According to HSEsol, Al2SnO4 [Ama2, #40] has a theoretical direct band gap of 4.60 eV, a mass per unit volume of 4.09 g/cm³ and a formation energy with respect to competing phases of 120 meV atom⁻¹.
At the HSE06 level, CIPS (CuInP2S6) [Cc] shows a theoretical direct band gap of 2.65 eV.
According to r²SCAN+U, alpha-Mn3O4 has a theoretical direct band gap of 1.47 eV.
At the HSE06 level, Li2HgSnTe4 [I-42m] shows a theoretical direct band gap of 1.24 eV.
According to HSE06, Cs2ZrSe3 [Cmcm] has a theoretical direct band gap of 2.21 eV and a bandgap calculated with spin–orbit coupling (SOC) of 2.18 eV.
According to HSE06+D3, BiSbSe3 [Pnma, #62] has a theoretical direct band gap of 1.27 eV, a mass per unit volume of 7.25 g/cm³ and a formation energy with respect to competing phases of -2 meV atom⁻¹.
According to HSE06, CsLi2BS3 [Pnma, #62] has a theoretical direct band gap of 4.23 eV and a bandgap calculated with spin–orbit coupling (SOC) of 4.14 eV.
At the HSEsol level, HoAgTe2 [P-421m] (remark: 4f levels left out) shows a theoretical direct band gap of 1.46 eV and a bandgap calculated with spin–orbit coupling (SOC) of 1.23 eV.
Experimentally, Mg3TeO6 (R-3) has a density of 4.45 g/cm³ (single crystal, X-ray density, X-ray diffraction). According to HSE06, Mg3TeO6 [R-3, #148] has a theoretical direct band gap of 5.45 eV, a mass per unit volume of 4.48 g/cm³ and a formation energy with respect to competing phases of -54 meV atom⁻¹.
At the HSE06 level, Ca2NdTaO6 [Pc] (remark: 4f levels left out) shows a theoretical direct band gap of 6.13 eV.
At the HSE06 level, ordered Sr0.5Ca0.5PbO3 [Pmc21, #26] shows a theoretical direct band gap of 1.55 eV.
At the r2SCAN level, CuZn2GaSe4 [I-4, #82] shows a theoretical direct band gap of 0.93 eV.